DFT results

ordered Zr0.25Ti0.75Ir in P4/mmm by DFT-r2SCAN -> formation energy from the elements -0.94 eV atom⁻¹